Calculated properties

## Si(100)-(2×1), with one OH and one H on each dimer, and every OH on the same side of the row, surface O atom (bonded to H, and to B of the adsorbate; donating an H bond to O; 0.7 Å above the adsorbate-free surface's top heavy atom) beside reacted BCl3 (split into BCl2HO (with OH from the slab, with no bond to the surface) and Cl (on Si)), coverage 0.85 per nm²
r²SCAN+rVV10 results
remark: other products may be lower
internuclear distance of the oxygen-hydrogen bond: 0.99 Å
O–B bond length to the adsorbate: 1.33 Å
d(H···O) of the donated H-bond: 1.70 Å